Computed values

HgSbAs [No. 156] | rev-vdW-DF2 | N(E) within ~0.2 eV of EF: 0.294 states/eV per atom | E − E(R3m): -13.41 meV per atom
Pt₆MoNb [No. 123], (001) plane strained biaxially by -1.5% | LDA (VWN) | N(E) within ~0.2 eV of EF: 1.402 states/eV per atom | spin polarization P close to the Fermi level: 5.85 % | largest single-site spin moment (m_max): 0.460 μ_B
FeNb₃ [No. 123] | DFT (r2SCAN) | N(E) within ~0.2 eV of EF: 0.973 states/eV per atom | mean Fermi velocity ⟨vF⟩: 4.394 10⁵ m/s | spin polarization P close to the Fermi level: -5.52 % | largest single-site spin moment (m_max): 2.288 μ_B
SnNiFe₂ [No. 123], lattice fixed to that of Ir₂NiSn | LDA+SOC | N(E) within ~0.2 eV of EF: 1.301 states/eV per atom | largest single-site spin moment (m_max): 2.328 μ_B | largest single-atom μ_orb (magnitude): 0.082 μ_B